When SeO2 (P2_12_12_1, #19) is calculated with r2SCAN+rVV10 (remark: without LO-TO splitting), the highest-frequency Γ mode without LO–TO splitting is 969 cm⁻¹.
When Pt2Fe3 (P4/mmm, #123) is calculated with r²SCAN (remark: has imaginary modes; without LO-TO splitting), the highest-frequency Γ mode without LO–TO splitting is 310 cm⁻¹.
We ran r²SCAN on Be2MgS3 (Cc, #9) (remark: without LO-TO splitting) and found that its highest-frequency Γ mode without LO–TO splitting is 560 cm⁻¹.
When MoCoTeO6 (P2_12_12, #18) is calculated with r2SCAN+U+rVV10 (remark: without LO-TO splitting), the highest-frequency Γ mode without LO–TO splitting is 973 cm⁻¹.
We ran r²SCAN on TaO2F (Cc, #9) (remark: without LO-TO splitting) and found that its highest-frequency Γ mode without LO–TO splitting is 1041 cm⁻¹.
We ran r2SCAN+rVV10 on ZnHgTe2 (Pmn2_1, #31) (remark: without LO-TO splitting) and found that its highest-frequency Γ mode without LO–TO splitting is 180 cm⁻¹.
We ran r²SCAN on CuLa2AsS5 (Cmc2_1, #36) (remark: has imaginary modes; without LO-TO splitting) and found that its highest-frequency Γ mode without LO–TO splitting is 325 cm⁻¹.
We ran r²SCAN on Li6TeO6 (R-3) (remark: without LO-TO splitting) and found that its highest-frequency Γ mode without LO–TO splitting is 702 cm⁻¹.